- single Hf adatom at a close-packed step of Ni(100): transition-state theory on RPBE (remark: the same calculation in r2SCAN+rVV10 missed its lab check on barriers; the adatom is metastable, as it's lower once it enters or rearranges the surface) rate constant k(25 °C) per path for terrace hops 1.8 s⁻¹, rate constant k(100 °C) per path for terrace hops 460 s⁻¹, rate constant k(250 °C) per path for terrace hops 260000 s⁻¹, rate constant k(400 °C) per path for terrace hops 8.5e+06 s⁻¹
- one adsorbed cobalt atom at a step with a triangular microfacet (B type) on the (111) surface of gold: transition-state theory on r²SCAN+rVV10 (remark: this method missed its lab check on barriers; only a scale, as the barrier is under 3 kT) rate constant k(250 °C) per path for terrace hops 1.8e+11 s⁻¹, rate constant k(400 °C) per path for terrace hops 2.9e+11 s⁻¹
- one adsorbed magnesium atom at a step with a triangular microfacet (B type) on the (111) surface of platinum: transition-state theory on PBEsol (remark: the same calculation in r2SCAN+rVV10 missed its lab check on barriers) rate constant k(25 °C) per path for terrace hops 2e+10 s⁻¹, rate constant k(100 °C) per path for terrace hops 5.6e+10 s⁻¹
- single chromium adatom at an A-type step, with its square microfacet, on Cu(111): transition-state theory on RPBE with r²SCAN+rVV10's prefactor (remark: the same calculation in r2SCAN+rVV10 missed its lab check on barriers; only a scale, as the barrier is under 3 kT) rate constant k(25 °C) per path for terrace hops 3.6e+11 s⁻¹, rate constant k(100 °C) per path for terrace hops 4.6e+11 s⁻¹, rate constant k(250 °C) per path for terrace hops 6.1e+11 s⁻¹, rate constant k(400 °C) per path for terrace hops 7.1e+11 s⁻¹